Calculations on a neutral As vacancy in chalcopyrite MgSiAs2 (I-42d) (32-atom cell) with DFT (r2SCAN) yield a net spin moment of the cell of 0.999 μB and a largest spin moment on one atom of 0.115 μB.
Calculations on tantalum substituting for tungsten (Ta(W)) in WMoO6 (P21, no. 4) (1-in-4 replacement) with DFT-PBEsol (remark: doubtful) yield a net spin moment of the cell of 0.398 μB and a largest spin moment on one atom of 0.044 μB.
Calculations on carbon substituting for nitrogen (C(N)) (site 5 of 8) in GeSi2N4 (Pm, no. 6) (1-in-16 replacement) with DFT-PBEsol yield a net spin moment of the cell of 1 μB and a largest spin moment on one atom of 0.371 μB.
With DFT (LDA), we obtain for a neutral fluorine interstitial defect (F(i)) in hafnium nitride chloride (HfNCl) (R-3m, no. 166) (24-atom simulation cell) a net spin moment of the cell of 0.969 μB and a largest spin moment on one atom of 0.402 μB.
With DFT (LDA), we obtain for a neutral indium antisite on the arsenic site (In(As)) (next to 1 Al and 3 In) in In3AlP2As2 (R3m, no. 160) (32-atom simulation cell) (remark: doubtful) a net spin moment of the cell of 0.207 μB and a largest spin moment on one atom of 0.056 μB.
Calculations on a neutral Sn vacancy (6-fold site) in Hf3Sn3N8 (R-3m) (28-atom cell) with DFT-PBE (remark: doubtful: the moment doesn't fit the electron count, so bands are partly filled on this k-mesh) yield a net spin moment of the cell of 3.71 μB and a largest spin moment on one atom of 0.361 μB.
Calculations on a substitutional boron atom (B(C)) in a sheet of carbon (C) (3.12% B doping) with hybrid DFT (HSE06) yield a net spin moment of the cell of 1 μB and a largest spin moment on one atom of 0.065 μB.
Calculations on phosphorus substituting for selenium (P(Se)) in MoSSe (P-6m2, no. 187) (1-in-8 replacement) with rVV10 (remark: doubtful) yield a net spin moment of the cell of 0.084 μB and a largest spin moment on one atom of 0.014 μB.
Calculations on cobalt substituting for manganese (Co(Mn)) in H2MnO2 (C2/m, no. 12) (1-in-6 replacement) with LAK yield a net spin moment of the cell of 2 μB and a largest spin moment on one atom of 4.553 μB.
Calculations on boron substituting for silicon (B(Si)) in low cristobalite (silica) (1-in-8 replacement) with WC yield a net spin moment of the cell of 1 μB and a largest spin moment on one atom of 0.234 μB.
Calculations on a neutral zinc vacancy defect (Vac(Zn)) (site 1 of 2) in Mg2CdZnO4 (P1, no. 1) (32-atom simulation cell) with DFT-PBE yield a net spin moment of the cell of 1.999 μB and a largest spin moment on one atom of 0.419 μB.
Calculations on hydrogen substituting for oxygen (H(O)) in fluorite thoria (1-in-16 replacement) with DFT-PBEsol yield a net spin moment of the cell of 1 μB and a largest spin moment on one atom of 0.044 μB.
Calculations on nitrogen substituting for oxygen (N(O)) in manganese(II) oxide (MnO) (R-3m, no. 166) (1-in-14 replacement) with DFT-PBEsol (remark: doubtful) yield a net spin moment of the cell of 0.004 μB and a largest spin moment on one atom of 3.855 μB.
With AM05, we obtain for a neutral rubidium vacancy defect (Vac(Rb)) in RbO3Cl (R3m, no. 160) (35-atom simulation cell) a net spin moment of the cell of 0.931 μB and a largest spin moment on one atom of 0.031 μB.
With revTPSS, we obtain for magnesium substituting for scandium (Mg(Sc)) (4-fold site) in Sc2GaAlO6 (Cm, no. 8) (25% Mg doping) a net spin moment of the cell of 1 μB and a largest spin moment on one atom of 0.523 μB.
With r2SCAN+rVV10, we obtain for copper substituting for zinc (Cu(Zn)) in zincblende zinc sulphide (25% Cu doping) (remark: doubtful) a net spin moment of the cell of 0.312 μB and a largest spin moment on one atom of 0.133 μB.
With DFT (LDA), we obtain for a neutral O vacancy (next to 1 Al and 1 Ta) in Ba2AlTaO6 (P4/mmm) (40-atom cell) (remark: doubtful: the moment doesn't fit the electron count, so bands are partly filled on this k-mesh) a net spin moment of the cell of 1.088 μB and a largest spin moment on one atom of 0.306 μB.
With DFT-PBEsol, we obtain for a neutral Ga vacancy in spinel ZnGa2O4 (Fd-3m) (28-atom cell) a net spin moment of the cell of 3 μB and a largest spin moment on one atom of 0.378 μB.
Calculations on a neutral gallium vacancy defect (Vac(Ga)) in gallium nitride (GaN) (36-atom simulation cell) with PBE+D3(BJ) (remark: doubtful) yield a net spin moment of the cell of 3 μB.
With DFT (LDA), we obtain for a neutral magnesium vacancy defect (Vac(Mg)) in MgZnO2 (R-3m, no. 166) (biaxially strained by -1.6% in the (0001) plane ({111} in cubic notation), cell of 28 atoms) (remark: doubtful) a net spin moment of the cell of 0.266 μB and a largest spin moment on one atom of 0.021 μB.
Calculations on tin substituting for bismuth (Sn(Bi)) in lithium hexafluorobismuthate (LiBiF6) (R-3, no. 148) (1-in-4 replacement) with DFT-PBEsol yield a net spin moment of the cell of 1 μB and a largest spin moment on one atom of 0.148 μB.
With PBE+D3(BJ), we obtain for a neutral In interstitial in In3GaP3Sb (Pm) (32-atom cell) (remark: doubtful) a net spin moment of the cell of 0.000 μB and a largest spin moment on one atom of 0.000 μB.
With DFT (LDA), we obtain for Sn substituting for In (6-fold site) in rhombohedral ZnIn2S4 (R3m) (12.5% Sn) (remark: doubtful: the moment doesn't fit the electron count, so bands are partly filled on this k-mesh) a net spin moment of the cell of 0.630 μB and a largest spin moment on one atom of 0.165 μB.
Calculations on arsenic substituting for sulfur (As(S)) (site 2 of 4) in HfZrS4 (P-3m1, no. 164) (1-in-24 replacement) with PBE+D3(BJ) (remark: doubtful) yield a net spin moment of the cell of 0.121 μB and a largest spin moment on one atom of 0.024 μB.